Simulation summary

Crystal	Symmetry	Method	Remark	Formation enthalpy [eV atom⁻¹]
Hg3Mg2SeSTe3	C222_1	HSE06	doubtful: it includes the strain energy of another functional's geometry	-0.55
ZrSeTe	P1	PET-MAD-S 1.6 (machine-learned potential)	doubtful: it includes the strain energy of another functional's geometry	-1.32